First-principles data

bare (110)-oriented tungsten surface, C atom (in C2H6Al; bonded to 3 H and Al) of the adsorbed product of the step AlHMe2 → AlMe2* + H*, coverage 0.88 × 10¹⁴ cm⁻²
functional: RPBE ΔSCF on r²SCAN+rVV10 geometries
remark: its lab check passed, but had no case like this; the product may have lower forms
C 1s core-level binding energy (CLBE, Fermi-level reference, aligned to one measured peak): 283.28 eV

a-HfO2 with OH coverage of 6.7 nm⁻², C atom (in CH3Cl2Si; bonded to 3 H and Si) of reacted SiMeCl3 (split into CH3Cl2Si (on O) and Cl (on Hf)), coverage 0.84 × 10¹⁴ cm⁻²
functional: HSE06 ΔSCF on r²SCAN+rVV10 geometries
remark: its lab check passed, but had no case like this; one small patch, and a learned potential made the glass; other products may be lower
E_B(C 1s) (adsorbate-free surface E_vac = 0, calibrated to one experimental line): 289.08 eV

F-terminated amorphous Al2O3 (7.2 F nm⁻²), C atom (bonded to O and 2 C; one of 2 alike) of intact adsorbed hexafluoroacetylacetone (enol), coverage 0.90 × 10¹⁴ cm⁻²
functional: PBEsol ΔSCF on r²SCAN+rVV10 geometries
remark: its lab check passed, but had no case like this; one small patch, and a learned potential made the glass; the surface is metastable, as it has a lower form; less sure, as electrons probably drifted into a level that the hole pulls down
E_B(C 1s) (adsorbate-free surface E_vac = 0, calibrated to one experimental line): 294.26 eV

dehydrated a-SiO2 surface carrying free OH groups (1.4 per nm²) alongside strained, exposed Si atoms, C atom (bonded to 2 C and Si) of intact adsorbed SiPh(OMe)3, coverage 0.69 × 10¹⁴ cm⁻²
functional: PBEsol ΔSCF on r²SCAN+rVV10 geometries
remark: its lab check passed, but had no case like this; one small patch, and a learned potential made the glass; the surface is metastable, as it has a lower form; at best metastable, as a reacted form is lower
E_B(C 1s) (adsorbate-free surface E_vac = 0, calibrated to one experimental line): 290.60 eV

TiN(111), with a full layer of NH in the places of the next N, C atom (bonded to 3 H and Al; one of 2 alike) of intact adsorbed AlMe2Cl, coverage 1.08 per nm²
functional: PBEsol ΔSCF on r²SCAN+rVV10 geometries
remark: its lab check passed, but had no case like this; an idealized termination; a bond of the surface opens; the hole is probably overscreened in this small cell
C 1s core-level binding energy (CLBE, Fermi-level reference, aligned to one measured peak): 283.62 eV

NH2- and NH-covered beta-phase Si3N4(0001) (6.0 and 6.0 per nm², respectively), C atom (in a molecule with no bond to the surface; bonded to 2 O and C) of intact adsorbed tBuCOOH, coverage 0.67 × 10¹⁴ cm⁻²
functional: HSE06 ΔSCF on r²SCAN+rVV10 geometries
remark: its lab check passed, but had no case like this; less sure, as electrons probably drifted into a level that the hole pulls down
E_B(C 1s) (adsorbate-free surface E_vac = 0, calibrated to one experimental line): 292.71 eV

bare (0001)-oriented cobalt surface, C atom (in CH3Al; bonded to 3 H and Al) of reacted AlMeCl2 (split into CH3Al (on Co) and 2 × Cl (on Co)), coverage 1.19 × 10¹⁴ cm⁻²
functional: r²SCAN ΔSCF on r²SCAN+rVV10 geometries
remark: its lab check passed, but had no case like this; other products may be lower; the hole is probably overscreened in this small cell
C 1s core-level binding energy (CLBE, Fermi-level reference, aligned to one measured peak): 283.49 eV

hydroxylated m-ZrO2(-111) slab with 4.5 bridge-bonded OH per nm² of surface, C atom (in CH3AlCl; bonded to 3 H and Al) of the adsorbed product of the step O-H* + AlMe2Cl → O-AlMeCl* + CH4, coverage 0.75 × 10¹⁴ cm⁻²
functional: PBEsol ΔSCF on r²SCAN+rVV10 geometries
remark: its lab check passed, but had no case like this; the product may have lower forms
E_B(C 1s) (adsorbate-free surface E_vac = 0, calibrated to one experimental line): 288.28 eV